Y16Bi15CrO48 (space group P1) by r2SCAN => shear modulus 36 GPa, Young's modulus 87 GPa
pyrite-type platinum diantimonide (space group Pa-3) by r2SCAN => energy of the cheapest swap of two unlike atoms 3.79 eV
Sr3Ta6Si4O26 (space group P-62m), (0001) surface by r2SCAN => ionization energy 5.82 eV
Sc2O2S (scandium oxysulphide) (space group P6_3/mmc) by HSE06 => theoretical least direct gap 3.77 eV
Ta6ReAu (space group Pm-3) by r2SCAN+rVV10 => bulk modulus 243 GPa
BaHfN2(001) surface (space group P4/nmm) by r2SCAN => ionization energy 2.06 eV
CrB-type ZrPt(110) surface by r2SCAN+rVV10 => work function 4.44 eV
KPaO3 (space group Pm-3m) by HSE06 => theoretical least direct gap 5.36 eV, theoretical band gap with spin-orbit coupling 4.29 eV
Li3ScBr6 (space group C2) by r2SCAN+rVV10 => net magnetic moment 0.00 μB/atom
Sc2MgCu3 (space group P-3m1) by r2SCAN (remark: 65% if the elements aren't told apart) => share of the equilibrium shape on its main form of face 39 %
HfTi3N2 (space group Amm2), (010) surface by the study of adsorption in HSE06+D4 (starting from r2SCAN's structures) => adsorption energy of OH by HSE06+D4 -3.02 eV, adsorption energy of Cl by HSE06+D4 -3.53 eV, adsorption energy of Cl less that of OH by HSE06+D4 -0.52 eV
Mo3S3I (space group R-3) by r2SCAN+rVV10 => formation energy -0.74 eV/atom